First-principles data

## rubidium calcium tribromide (RbCaBr3) [Pnma, No. 62]
r2SCAN results
net magnetization: 0.00 μ_B/atom

## AlTh2Si2 [P4/mbm, No. 127]
r2SCAN results
net magnetization: 0.00 μ_B/atom

## Na2H5B [R3m, No. 160]
r2SCAN results
net magnetization: 0.00 μ_B/atom

## OsV2C [P63/mmc, No. 194]
r2SCAN results
net magnetization: 0.00 μ_B/atom

## boric oxide-I
r2SCAN results
net magnetization: 0.00 μ_B/atom

## Li2O [Fm-3m]
r2SCAN results
net magnetization: 0.00 μ_B/atom

## GaScO3 [P63cm, No. 185]
PBE0 results
net magnetization: 0.00 μ_B/atom

## CaCu3Sn4O12 [Im-3]
r²SCAN+U+rVV10 results
net magnetization: 0.15 μ_B/atom